Computed values

hybrid DFT (HSE06) run on corundum (aluminum(III) oxide), Co_Al, lowest formation energy configuration for each q (remark: the supercell may bias an open shell's anisotropy; not checked against measurements) finished: transition level above the valence band top at a hydrostatic volume change of -1.5% (0/-1) = 3.367 eV, transition level above the valence band top at a hydrostatic volume change of +1.5% (0/-1) = 3.085 eV, transition level above the valence band top at -2% biaxial strain in the (001) plane (0/-1) = 3.492 eV, transition level above the valence band top at +2% biaxial strain in the (001) plane (0/-1) = 2.751 eV, transition level above the valence band top at -1% strain under uniaxial stress along [100] (0/-1) = 3.269 eV, transition level above the valence band top at +1% strain under uniaxial stress along [100] (0/-1) = 3.139 eV
hybrid DFT (HSE06) run on zinc-blende carborundum, N_i, lowest formation energy configuration for each q (remark: the spin is unsure; not checked against measurements) finished: transition level above the valence band top at a hydrostatic volume change of -1.5% (+1/0) = 1.140 eV, transition level above the valence band top at a hydrostatic volume change of +1.5% (+1/0) = 1.096 eV, transition level above the valence band top at -2% biaxial strain in the (001) plane in the most favourable orientation (+1/0) = 1.011 eV, transition level above the valence band top at +2% biaxial strain in the (001) plane in the most favourable orientation (+1/0) = 1.058 eV, transition level above the valence band top at -1% strain under uniaxial stress along [110] in the most favourable orientation (+1/0) = 1.040 eV, transition level above the valence band top at +1% strain under uniaxial stress along [110] in the most favourable orientation (+1/0) = 1.097 eV
hybrid DFT (HSE06) run on HfO2 (hafnium(IV) oxide) (space group No. 29), W_Hf, lowest formation energy configuration for each q (remark: the supercell may bias an open shell's anisotropy; not checked against measurements) finished: transition level above the valence band top at a hydrostatic volume change of -1.5% (+1/0) = 3.478 eV, transition level above the valence band top at a hydrostatic volume change of +1.5% (+1/0) = 3.401 eV, transition level above the valence band top at -2% biaxial strain in the (001) plane (+1/0) = 3.494 eV, transition level above the valence band top at -1% strain under uniaxial stress along [100] (+1/0) = 3.415 eV, transition level above the valence band top at +1% strain under uniaxial stress along [100] (+1/0) = 3.454 eV